crystal; space group; theory; DOS effective mass m*_DOS (holes) [m0]; Nv at room temperature [per cm³]; VB1–VB2 splitting [eV]
SnSO₄; P1̄; r2SCAN+rVV10; 1.2; 3.1e+19; 0.28
SnGaI₂Cl; Cmcm; r2SCAN+rVV10; 1.0; 2.7e+19; 0.18
C₁₂H₁₈AgN₅O₃S; Pmn2₁; r2SCAN+rVV10; 8.3; 6e+20; 0.00
USb₂S₆; C2/m; r2SCAN+rVV10; 9.0; 6.7e+20; 0.10
YSCl; Pmmn; r2SCAN+rVV10; 2.0; 7.2e+19; 0.02
C₄H₈ClCuOS; P2₁/c; r2SCAN+rVV10; 17; 1.8e+21; 0.00
Sn₄SI₆; C2/m; r2SCAN+rVV10; 1.3; 3.5e+19; 0.03
Tl₂SrSe₂O₆; C2/m; r2SCAN+rVV10; 2.2; 8e+19; 0.28
HoTeI; Pmmn; r2SCAN+rVV10; 1.1; 2.9e+19; 0.14
TiS₃; Cmcm; r2SCAN+rVV10; 0.88; 2.1e+19; 0.21
C₈H₂₂I₄N₂Pb; P2₁/c; r2SCAN+rVV10; 1.2; 3.2e+19; 0.40
C₅H₄N₂O₅Pb; P2₁/c; r2SCAN+rVV10; 6.2; 3.8e+20; 0.00
BiRhBr6; C2; r2SCAN+rVV10; 2.5; 1e+20; 0.42
alpha-As₂Se₃; -; r2SCAN+rVV10; 1.9; 6.6e+19; 0.16
DyBr3; C2/m; r2SCAN+rVV10; 2.8; 1.2e+20; 0.13
PaRbF₆; Cmme; r2SCAN+rVV10; 7.9; 5.6e+20; 0.00